First-principles data

With transition-state theory on optB88-vdW//r2SCAN+rVV10 (no better than guessing on published processes), we obtain for the initial uptake of HfCl4 after the inhibitor trimethoxy(phenyl)silane (100 Pa; a layer with a one-molecule gap in each cell wherever it stays) on bare tungsten(110) versus amorphous SiO2, OH coverage 4.1 nm⁻² (at 10 Pa precursor) (remark: r2SCAN+rVV10 missed its lab check on sticking probabilities; first steps on ideal surfaces, not a film's selectivity; one patch of a glass that a learned potential made; the slab has a lower form; this approach missed its lab check on selectivity; uptake on W(110) may be too high) an orders of magnitude by which uptake on W(110) is faster than on SiO2 at 150 °C of 0.0, an orders of magnitude by which uptake on W(110) is faster than on SiO2 at 250 °C of 0.0 and an orders of magnitude by which uptake on W(110) is faster than on SiO2 at 350 °C of 0.0.